Si: silicon with 3 B and 1 Ga added, and 3 Si removed, structure 4e1a96 was studied in DFT (r2SCAN), where its energy from the start equals -0.63 eV.